First-principles data

SrTa4O8 (space group Cm, #8) by r2SCAN meta-GGA -> photon-energy span of the hyperbolic band 0.16 eV, chroma in the L*a*b* color space 9, CIELAB lightness 46, a* 2, b* (yellowness/blueness) -9, lowest plasma energy ħω_p over all polarisations 1.29 eV
Ba2SnSbO6 (space group R3m) by r2SCAN+rVV10 -> photon-energy span of the hyperbolic band 0.00 eV, chroma in the L*a*b* color space 45, CIELAB lightness 65, a* -12, b* (yellowness/blueness) 43, flat-surface absorptance averaged over the solar spectrum 79 %
BaAl4 (space group I4/mmm, #139) by r2SCAN meta-GGA -> photon-energy span of the hyperbolic band 0.12 eV, chroma in the L*a*b* color space 3, CIELAB lightness 83, a* 0.00, b* (yellowness/blueness) -3, lowest plasma energy ħω_p over all polarisations 2.26 eV
Sc6N5 (space group C2/m, #12) by r2SCAN meta-GGA -> photon-energy span of the hyperbolic band 0.00 eV, chroma in the L*a*b* color space 5, CIELAB lightness 53, a* 4, b* (yellowness/blueness) -3, lowest plasma energy ħω_p over all polarisations 2.91 eV
LiMg6Ga3 (space group P63mc) by r2SCAN meta-GGA -> photon-energy span of the hyperbolic band 0.00 eV, chroma in the L*a*b* color space 0.0, CIELAB lightness 90, a* 0.00, b* (yellowness/blueness) 0.0, lowest plasma energy ħω_p over all polarisations 3.87 eV
Ho2PdGe6 (space group Amm2) by r2SCAN meta-GGA -> photon-energy span of the hyperbolic band 0.00 eV, chroma in the L*a*b* color space 3, CIELAB lightness 81, a* 0.00, b* (yellowness/blueness) 3, lowest plasma energy ħω_p over all polarisations 2.48 eV
LuSe2 (space group P21/c, #14) by r2SCAN meta-GGA -> photon-energy span of the hyperbolic band 0.00 eV, chroma in the L*a*b* color space 18, CIELAB lightness 71, a* 0.00, b* (yellowness/blueness) 18, flat-surface absorptance averaged over the solar spectrum 54 %
Hf3AlN (space group Cmcm, #63) by r2SCAN meta-GGA -> photon-energy span of the hyperbolic band 0.00 eV, chroma in the L*a*b* color space 3, CIELAB lightness 75, a* 0.00, b* (yellowness/blueness) 3, lowest plasma energy ħω_p over all polarisations 1.86 eV
Sr3Pd2Cu (space group P-3m1, #164) by r2SCAN meta-GGA -> photon-energy span of the hyperbolic band 0.00 eV, chroma in the L*a*b* color space 10, CIELAB lightness 81, a* -3, b* (yellowness/blueness) 10, lowest plasma energy ħω_p over all polarisations 4.54 eV
Na2PtIn (space group F-43m, #216) by r2SCAN meta-GGA -> photon-energy span of the hyperbolic band 0.00 eV, chroma in the L*a*b* color space 19, CIELAB lightness 84, a* 5, b* (yellowness/blueness) 18, lowest plasma energy ħω_p over all polarisations 5.86 eV
Hf7C5Cl4 (space group P-3m1, #164) by r2SCAN meta-GGA -> photon-energy span of the hyperbolic band 0.00 eV, chroma in the L*a*b* color space 20, CIELAB lightness 52, a* 3, b* (yellowness/blueness) -20, lowest plasma energy ħω_p over all polarisations 0.23 eV
YSiF (space group P4/nmm, #129) by r2SCAN meta-GGA -> photon-energy span of the hyperbolic band 0.42 eV, chroma in the L*a*b* color space 10, CIELAB lightness 78, a* 3, b* (yellowness/blueness) 9, lowest plasma energy ħω_p over all polarisations 0.95 eV
Tm3As2S3 (space group I4/mmm, #139) by r2SCAN+rVV10 -> photon-energy span of the hyperbolic band 1.65 eV, chroma in the L*a*b* color space 20, CIELAB lightness 63, a* 11, b* (yellowness/blueness) 17, lowest plasma energy ħω_p over all polarisations 0.59 eV
Y5SnS4 (space group I4/m) by r2SCAN+rVV10 -> photon-energy span of the hyperbolic band 0.00 eV, chroma in the L*a*b* color space 4, CIELAB lightness 60, a* -1, b* (yellowness/blueness) -4, lowest plasma energy ħω_p over all polarisations 4.25 eV
Tl3TaS2 (space group P-6m2) by r2SCAN+rVV10 -> photon-energy span of the hyperbolic band 0.00 eV, chroma in the L*a*b* color space 17, CIELAB lightness 82, a* -2, b* (yellowness/blueness) 17, lowest plasma energy ħω_p over all polarisations 2.99 eV
ZnHf2S4 (space group P-4m2) by r2SCAN meta-GGA -> photon-energy span of the hyperbolic band 0.00 eV, chroma in the L*a*b* color space 23, CIELAB lightness 40, a* 11, b* (yellowness/blueness) -20, lowest plasma energy ħω_p over all polarisations 1.69 eV
TmAsS (space group Pnma, #62) by r2SCAN+rVV10 -> photon-energy span of the hyperbolic band 0.00 eV, chroma in the L*a*b* color space 14, CIELAB lightness 74, a* -1, b* (yellowness/blueness) 14, flat-surface absorptance averaged over the solar spectrum 50 %
SrPd2Au4 (space group I4/mmm, #139) by r2SCAN meta-GGA -> photon-energy span of the hyperbolic band 0.00 eV, chroma in the L*a*b* color space 6, CIELAB lightness 78, a* 4, b* (yellowness/blueness) 4, lowest plasma energy ħω_p over all polarisations 3.06 eV
BaY3Te4 (space group R-3m, #166) by r2SCAN meta-GGA -> photon-energy span of the hyperbolic band 0.00 eV, chroma in the L*a*b* color space 22, CIELAB lightness 38, a* 19, b* (yellowness/blueness) -11, lowest plasma energy ħω_p over all polarisations 2.98 eV
LiMgZnNb4N7 (space group R3m) by r2SCAN meta-GGA -> photon-energy span of the hyperbolic band 0.20 eV, chroma in the L*a*b* color space 12, CIELAB lightness 66, a* -10, b* (yellowness/blueness) 5, lowest plasma energy ħω_p over all polarisations 0.36 eV
Pr2CdSn4 (space group Pnma, #62) by r2SCAN meta-GGA -> photon-energy span of the hyperbolic band 0.00 eV, chroma in the L*a*b* color space 1, CIELAB lightness 81, a* 0.00, b* (yellowness/blueness) 1, lowest plasma energy ħω_p over all polarisations 2.26 eV
Mg2Zn (space group Pnnm) by r2SCAN meta-GGA -> photon-energy span of the hyperbolic band 0.00 eV, chroma in the L*a*b* color space 0.0, CIELAB lightness 95, a* 0.00, b* (yellowness/blueness) 0.0, lowest plasma energy ħω_p over all polarisations 6.30 eV
Al10Si2P7 (space group I-4m2, #119) by r2SCAN meta-GGA -> photon-energy span of the hyperbolic band 0.39 eV, chroma in the L*a*b* color space 9, CIELAB lightness 63, a* 4, b* (yellowness/blueness) -8, lowest plasma energy ħω_p over all polarisations 0.13 eV
InSb10Te (space group P3m1, #156) by r2SCAN+rVV10 -> photon-energy span of the hyperbolic band 0.00 eV, chroma in the L*a*b* color space 5, CIELAB lightness 86, a* -2, b* (yellowness/blueness) -4, lowest plasma energy ħω_p over all polarisations 2.16 eV
yttrium sesquicarbide (space group I-43d, #220) by r2SCAN meta-GGA -> photon-energy span of the hyperbolic band 0.00 eV, chroma in the L*a*b* color space 34, CIELAB lightness 82, a* -9, b* (yellowness/blueness) 33, flat-surface absorptance averaged over the solar spectrum 42 %
LuCu (space group Pm-3m, #221) by r2SCAN+rVV10 -> photon-energy span of the hyperbolic band 0.00 eV, chroma in the L*a*b* color space 20, CIELAB lightness 75, a* 14, b* (yellowness/blueness) 15, lowest plasma energy ħω_p over all polarisations 5.75 eV
BaZnSbP (space group P4/nmm, #129) by r2SCAN meta-GGA -> photon-energy span of the hyperbolic band 1.02 eV, chroma in the L*a*b* color space 13, CIELAB lightness 60, a* 13, b* (yellowness/blueness) -3, lowest plasma energy ħω_p over all polarisations 1.22 eV
gallium bismuthide (space group Pbcm, #57) by r2SCAN+rVV10 -> photon-energy span of the hyperbolic band 0.00 eV, chroma in the L*a*b* color space 2, CIELAB lightness 86, a* 1, b* (yellowness/blueness) 2, lowest plasma energy ħω_p over all polarisations 1.25 eV
Sb4As2Te3 (space group P-3m1, #164) by r2SCAN+D4 -> photon-energy span of the hyperbolic band 0.00 eV, chroma in the L*a*b* color space 2, CIELAB lightness 92, a* -1, b* (yellowness/blueness) -2, flat-surface absorptance averaged over the solar spectrum 22 %
SrZn5 (space group P6/mmm) by r2SCAN meta-GGA -> photon-energy span of the hyperbolic band 0.00 eV, chroma in the L*a*b* color space 4, CIELAB lightness 84, a* -3, b* (yellowness/blueness) -3, lowest plasma energy ħω_p over all polarisations 5.66 eV
FeCo3Si8 (space group Pm-3m, #221) by r2SCAN meta-GGA -> photon-energy span of the hyperbolic band 0.00 eV, chroma in the L*a*b* color space 17, CIELAB lightness 60, a* 17, b* (yellowness/blueness) -1, lowest plasma energy ħω_p over all polarisations 5.62 eV
BaSrSi4 (space group P-3m1) by r2SCAN meta-GGA -> photon-energy span of the hyperbolic band 0.00 eV, chroma in the L*a*b* color space 2, CIELAB lightness 70, a* 1, b* (yellowness/blueness) 2, lowest plasma energy ħω_p over all polarisations 2.46 eV